Calculated properties

orthorhombic Ba1 Cu4 P2 (Cmmm) was studied in r2SCAN+SOC, where its DOS within ~0.2 eV of EF equals 0.354 states/eV per atom. Within HSE06, Zn2Cd2STe3 (C2) is found to have a lowest ω_opt(Γ) (< 0 if imaginary) of 48.75 1/cm. Within LDA, trigonal Pt1 S6 Sn1 Zr1 (P3m1) is found to have an electron effective mass of 0.52 m0. tetragonal Br1 Cl4 Cs2 O1 Ta1 (I4mm) was studied in SevenNet-l3i5 (machine-learned potential), where its mean atomic volume equals 34.0 A^3/atom.